* P on In's site near the interface of Al2O3 on In-terminated InP(001), 0.9 Å into the InP from interface 1, the upper cation-terminated (001) face of InP against Al2O3, at a site bonded to 3 O + 2 P: HSE06 (remark: one site in one model; one charge is only metastable; a charge may be bound only by the small cell; this method missed its lab check; includes rebonding) Franck–Condon (vertical) charge transition level, -1 → -2, above the InP valence band edge 2.07 eV, relaxation energy after the vertical transition from charge -1 to -2 0.56 eV, Franck–Condon (vertical) charge transition level, -2 → -1, above the InP valence band edge 0.63 eV, relaxation energy after the vertical transition from charge -2 to -1 0.88 eV, ΔQ = (Σ m_i ΔR_i²)^½ between charge states -1 and -2 10.8 amu^½ Å